DFT results

formula, system, theory, remark, result
reaction Ti(CH3CH(CH3)O)4* → Ti(CH3CH(CH3)O)3* + CH3CH(CH3)O* on N/Ti-terminated TiN(100), -, r2SCAN+rVV10//rev-vdW-DF2, the same calculation in rev-vdW-DF2 missed its lab check, forward activation barrier from the adsorbed reactant 1.73 eV; energy of the activated complex relative to the reactant in the gas phase -2.88 eV
bare (0001)-oriented ruthenium surface, "C atom (bonded to 3 H and N; C-N 1.45 Å; one of 4 alike) of intact adsorbed Sn(NMe2)4, coverage 0.99 per nm²", r2SCAN on r2SCAN+rVV10 geometries, "partly dissociated, with a bond stretched by over 18%; at best metastable, as a reacted form is lower", "net Bader charge of the carbon atom in the ground state 0.32 e; Bader charge on C in the core-hole state, including the charge of the hole -0.78 e; ΔN_Bader of the adsorbate (core-hole state minus ground state, overestimates charge transfer) 0.60; range of initial-state C 1s core-level shifts among like atoms (max − min) 0.21 eV"
GaN, "P on the N site (P_N), net spin 1 μB at charge +1 and 0 μB at charge 0", DD-r2SCAN, such values missed their lab check, "effective phonon frequency ħΩ for charge state +1 in the +1/0 configuration coordinate diagram 33 meV; ΔE_rel at q = 0, initial geometry q = +1 0.44 eV; Huang–Rhys factor on the q = 0 potential energy surface, starting from the q = +1 structure 8.9; effective phonon frequency ħΩ for charge state 0 in the +1/0 configuration coordinate diagram 41 meV; full width at half maximum of the emission band at 0 K for electron capture at charge +1 0.39 eV"
Al-terminated θ-CuAl2(110) / one sheet of h-BN / Al-terminated θ-CuAl2(110) junction, "listed from the bottom up, matched at 1:4:1 surface cells, strained by up to 2.2%, each crystal's close-packed rows turned from the last one's by 28° then 28°, taking the sheet's zigzag rows", vdW-DF-cx, the same calculation in r2SCAN missed its lab check; an idealized interface, work of adhesion (between the h-BN and the upper CuAl2) 0.43 J/m²